DFT results

RbNaO (P4/nmm) / HSE06 / computed largest spacing between adjacent energy levels near the Fermi level 3.681 eV / computed energy separation between the highest filled and lowest empty states 3.681 eV
HfZrFe4 (F-43m), Ru substituting for Fe, 1 in 16 / MACE-MPA-0 (machine-learned potential) / substitutional energy -0.1 eV
Ag₁₄SnGe (Amm2, #38), neutral Vac_Ag (site 5 of 7), 32-site supercell, all Δμ = 0 relative to the elemental phases / PBEsol / defect formation energy 1.1 eV
Al8C3N4 (R-3m), Br substituting for N (site 2 of 2), 8.33% Br / r2SCAN-L / mean density of states in a window of roughly ±0.4 eV centred on EF 0.073 states/eV per atom
TiAl3 (P63/mmc), neutral Ti-on-Al antisite, 48-atom cell, Ti-rich / PBEsol / defect formation energy -0.6 eV
Sr₃B₂O₆ (R3̄c, #167), Si_B, substitution level 1/8 / HSE06 / unit cell dimension a 9.087 Å / lattice constant c 12.76 Å / average nearest-neighbor distance at the 3-coordinate dopant site 1.619 Å / change in average atomic volume 1.554 %
titanium diselenide (P6₃/mmc, #194), two-dimensional (2D) nanosheet, 3L / LDA+SOC / mean density of states in a window of roughly ±0.2 eV centred on EF 0.428 states/eV per atom
uranium monosilicide(010) (Pnma, #62), 7.0 Å slab / r2SCAN / mean density of states in a window of roughly ±0.2 eV centred on EF 1.174 states/eV per atom / spin polarization near EF 22.06 % / highest spin magnetic moment among all atomic sites 1.904 Bohr magnetons
Zr2Pt2Ga (C2/c), (010) surface, 11.2 Å film / vdW-DF2 / mean density of states in a window of roughly ±0.2 eV centred on EF 0.865 states/eV per atom
PdSn₂ (Fm3̄m, #225), neutral Oᵢ, Pd-rich limit, 24-atom supercell / MACE-MPA-0 (machine-learned potential) / defect formation energy -0.8 eV
In₃SbTe₆ (P2₁/m, #11), Sn_Sb, substitution level 1/4 / PET-OMAD-S+D3(BJ) (machine-learned potential) / substitutional energy -0.3 eV
Zn₃Cd₃S₂SeTe₃ (Cm, #8) / PET-OMat-S (machine-learned potential) / volume 28 A^3/atom
InBiSe₂ (R3m, #160) / LAK (remark: doubtful: it includes the strain energy of another functional's geometry) / ΔHf -0.4 eV atom⁻¹
In₆GaAs₇ (Cm, #8) / PBE0 / computed largest spacing between adjacent energy levels near the Fermi level 0.943 eV / computed energy separation between the highest filled and lowest empty states 0.943 eV
MgHgSe₂(110) (I4̄2d, #122), 4.2 Å slab / r2SCAN / computed minimum direct band gap 2.321 eV
Ga₂AlAsTeS₂ (Cm, #8) / r2SCAN / average nearest-neighbor distance around Te (CN = 2) 2.533 Å / average nearest-neighbor distance around S (CN = 2) 2.345 Å
Cs2NaTiF6 (Fm-3m), (110) surface, 9.3 Å film / HSE06 / VBM depth below vacuum 4.1 eV
BaAg2F8 (I422), Cu substituting for Ag, 1 in 6 / HSE06 / computed largest spacing between adjacent energy levels near the Fermi level 3.838 eV / computed energy separation between the highest filled and lowest empty states 3.838 eV
Nb₃In (Pm3̄n, #223), W_In, substitution level 1/8 / optB88-vdW (remark: doubtful: it includes the strain energy of another functional's geometry) / substitutional energy -0.6 eV
YScAl₂N₄ (R3m, #160) / r2SCAN / conduction-band effective mass 0.35 m0
monoclinic wolframite scandium niobate(010), 5.7 Å slab / HSE06 / average nearest-neighbor distance 1.880 Å / film thickness (nucleus to nucleus) 4.462 Å / closest atom–atom distance 1.829 Å
Zr₃Co₂PtAl₃(101̄0) (P6̄2m, #189), 12.0 Å slab / HSE03 / work function φ 3.8 eV
alpha-chromium(311), 11.5 Å slab / LDA / computed electronic band gap 0.0 eV; vs measured: bulk Cr (bcc, Im-3m): band gap = 0 eV (a metal, no gap)
Cu₂InAlS₄ (I4̄2m, #121) / PET-MAD-S 1.6 (machine-learned potential) / ΔHf -0.8 eV atom⁻¹
Mg2SiO4 (Fd-3m), Rh substituting for Mg, 1 in 8 / LDA (remark: doubtful: it includes the strain energy of another functional's geometry) / substitutional energy 6.3 eV
In₄PSb₃(112̄0) (R3m, #160), 9.0 Å slab / PET-OMAD-S (machine-learned potential) / surface formation energy 0.4 J/m^2
Sc3RuGa2Al3 (P31m), Sn substituting for Ga, 1 in 6 / LDA / mean density of states in a window of roughly ±0.4 eV centred on EF 0.522 states/eV per atom
LaPdCd(101̄0) (P6̄2m, #189), 6.6 Å slab / r2SCAN / surface formation energy 1.1 J/m^2
Ca₃SnO (P4/mmm, #123) / MACE-MPA-0 (machine-learned potential) / ΔHf -1.7 eV atom⁻¹
Sr3ZnIn (Cmcm) / PET-OMat-S (machine-learned potential) / volume 37 A^3/atom
CoRh2SeS3 (R-3m) / HSE06 / computed electronic band gap 0.0 eV
Zr₆AlTe₂ (P31m, #157), P_Te, substitution level 1/6 / r2SCAN / unit cell dimension a 7.542 Å / lattice constant c 3.967 Å / average nearest-neighbor distance at the 9-coordinate dopant site 2.866 Å / change in average atomic volume -1.865 %